Task: estimate the PBEsol result for a (0 0 1) slab of ScZr2In (I4/mmm).
Answer: surface energy 1.54 J/m²

Task: estimate the r2SCAN result for a (1 0 1) slab of Li2ZnF4 (Imma).
Answer: surface energy 0.53 J/m²

Q: What does r2SCAN give for a (1 3 0) slab of Y4AsS2 (Cmcm)?
A: The surface energy is 0.88 J/m².

Q: What does r2SCAN+rVV10 give for a (01-11) slab of Pd25Ge9 (P-3)?
A: The surface energy is 1.79 J/m².

Q: What does r2SCAN give for a (2 1 1) slab of ordered TiGe0.25Si1.75 (I212121)?
A: The surface energy is 1.86 J/m².

Q: What does r2SCAN give for a (1 0 1) slab of NbMoB (Cmcm)?
A: The surface energy is 3.07 J/m².

Task: estimate the r2SCAN+rVV10 result for a (10-14) slab of Ag2MoCl6 (R-3).
Answer: surface energy 0.26 J/m²

Q: What does r2SCAN give for a (11-20) slab of Sr2Cu15Zn2 (R-3m)?
A: The surface energy is 1.22 J/m².